Computed values

compound & case & theory & ⁷³Ge quadrupolar coupling constant [MHz] & net spin within the atom's Voronoi cell [electrons] \\
\hline
rutile GeO2 & oxygen–germanium divacancy (V_O–V_Ge), charge -1, spin 1/2, about Cs symmetry, nucleus: Ge with 6 O at 1.87 to 1.90 Å, 1.9 Å from the atom with the most spin & DD-PBE0 on HSE06 geometries & 13.5 & -0.008 \\